Calculated properties

compound & space group & theory & lowest zone-center optical phonon frequency (negative if imaginary) [cm⁻¹] \\
\hline
orthorhombic SrPtSb$_2$ & Cmmm, orthorhombic & HISS & 69.14 \\